Computed values

Within r2SCAN+D4, C$_{15}$H$_{30}$InN$_3$O$_3$S$_3$ in P$\bar{1}$ (at a pressure of 1.5 GPa) (remark: doubtful) is found to have a CBM effective mass of 5.18 m_e.
Within r2SCAN meta-GGA, C$_{16}$H$_{11}$N$_3$ in P$\bar{1}$ (remark: doubtful) is found to have a CBM effective mass of 7.02 m_e.
Within GLLB-SC, HP1-SiS2 in P21/c is found to have a CBM effective mass of 0.70 m_e.
C$_{14}$H$_8$N$_2$ in P2$_1$ (at a pressure of 3 GPa) was studied in PBEsol+D3(BJ) (remark: doubtful: this method may have relaxed the cell to another structure than the given one), where its CBM effective mass equals 2.09 m_e.
GaSeF in P6$_3$mc was studied in DFT (PBEsol), where its CBM effective mass equals 0.03 m_e.
La$_5$AgSe$_8$ in I$\bar{4}$ was studied in HSE06 hybrid DFT, where its CBM effective mass equals 0.64 m_e.
Nb$_3$TeI$_7$ in P3m1 (-1.6% [11$\bar{2}$0] uniaxial strain) was studied in r2SCAN+D3(BJ), where its CBM effective mass equals 0.88 m_e.
Within r2SCAN meta-GGA, NaNbS2 in P-6m2 (-3% biaxial strain in the (0001) plane, other dimensions held) is found to have a CBM effective mass of 0.50 m_e.
Within r2SCAN+rVV10, ordered In$_{0.2}$Al$_{0.8}$As$_{0.2}$Sb$_{0.8}$ in I$\bar{4}$ (at a pressure of 1 GPa) is found to have a CBM effective mass of 0.30 m_e.
Within r2SCAN meta-GGA, ordered In$_{0.5}$Ga$_{0.25}$Al$_{0.25}$P in R3m (biaxially strained by +1.6% in the (0001) plane) is found to have a CBM effective mass of 0.14 m_e.
ordered BeGeP$_{1.5}$As$_{0.5}$ in C2 was studied in TASK, where its CBM effective mass equals 0.34 m_e.
Ag2InBS4 in I-4 was studied in DFT (PBEsol), where its CBM effective mass equals 0.17 m_e.